Calculations on Al8Mo3 in C2/m (0.2 at.% excess Mo, cell with β = 101°) with r²SCAN + transition-state theory with r²SCAN vibrations (remark: this method missed its lab check on diffusion in compounds; a lower path may exist) yield a -d ln D/d(1/kBT) at 300 °C, D being the net-transport (not tracer) diffusivity of Mo along b of 2.14 eV, a log10 of the mass-transport (non-tracer) diffusion coefficient of Mo along the b axis in cm²/s at 100 °C of -34.7, a log10 of the mass-transport (non-tracer) diffusion coefficient of Mo along the b axis in cm²/s at 300 °C of -24.6, a log10 of the mass-transport (non-tracer) diffusion coefficient of Mo along the b axis in cm²/s at 400 °C of -21.8, a pre-exponential D0 for net mass transport of Mo along [010], non-tracer of 2e-06 cm²/s and a b-axis diffusion activation volume of Mo for net transport, not tracer diffusion of 0.62 atomic volumes.
With PBEsol + transition-state theory with r²SCAN vibrations, we obtain for the Al-Mo compound Al5Mo in R-3c, no. 167 (no deviation from stoichiometry) (remark: the same calculation in r2SCAN missed its lab check on diffusion in compounds; a lower path may exist) an Arrhenius activation energy of the basal-plane mass-transport diffusion coefficient of Mo (not the tracer coefficient) at 300 °C of 4.69 eV, a lg(D⊥c/(cm²/s)) of Mo, net-transport non-tracer diffusivity, T = 100 °C of -61.8, a lg(D⊥c/(cm²/s)) of Mo, net-transport non-tracer diffusivity, T = 300 °C of -39.7 and a lg(D⊥c/(cm²/s)) of Mo, net-transport non-tracer diffusivity, T = 400 °C of -33.6.
With r²SCAN + transition-state theory with r²SCAN vibrations, we obtain for Mo3Si (molybdenum silicide) in Pm-3n, no. 223 (off-stoichiometric, +0.2 at.% Si) (remark: this method missed its lab check on diffusion in compounds; a lower path may exist) an Ea of the net-transport (non-tracer) diffusivity of Mo at 300 °C of 2.96 eV, a log₁₀ of the Mo diffusivity for net mass transport (not the tracer diffusivity) in cm²/s at 100 °C of -42.8, a log₁₀ of the Mo diffusivity for net mass transport (not the tracer diffusivity) in cm²/s at 300 °C of -28.9, a log₁₀ of the Mo diffusivity for net mass transport (not the tracer diffusivity) in cm²/s at 400 °C of -25.0, a pre-exponential factor of the net-transport (not tracer) diffusion coefficient of Mo of 0.002 cm²/s and an activation volume ΔV* of the net-transport diffusion coefficient of Mo (not the tracer coefficient) of 0.57 atomic volumes.
Calculations on Mo5Si3 (molybdenum silicide) in I4/mcm, no. 140 (no deviation from stoichiometry) with RPBE + transition-state theory with r²SCAN vibrations (remark: the same calculation in r2SCAN missed its lab check on diffusion in compounds; a lower path may exist) yield an Ea of Mo net-transport diffusivity (not tracer) at 300 °C, ∥ c of 2.95 eV, a log10 of the mass-transport (non-tracer) diffusion coefficient of Mo along the c axis in cm²/s at 100 °C of -40.8, a log10 of the mass-transport (non-tracer) diffusion coefficient of Mo along the c axis in cm²/s at 300 °C of -26.9 and a log10 of the mass-transport (non-tracer) diffusion coefficient of Mo along the c axis in cm²/s at 400 °C of -23.1.
With PBEsol + transition-state theory with r²SCAN vibrations, we obtain for Mo in Im-3m, no. 229 (remark: the same calculation in r2SCAN missed its lab check on diffusion in compounds, but not in pure metals) an Ea of the net-transport (non-tracer) diffusivity of Mo at 300 °C of 4.27 eV, a log₁₀ of the Mo diffusivity for net mass transport (not the tracer diffusivity) in cm²/s at 100 °C of -59.1, a log₁₀ of the Mo diffusivity for net mass transport (not the tracer diffusivity) in cm²/s at 300 °C of -38.9 and a log₁₀ of the Mo diffusivity for net mass transport (not the tracer diffusivity) in cm²/s at 400 °C of -33.4.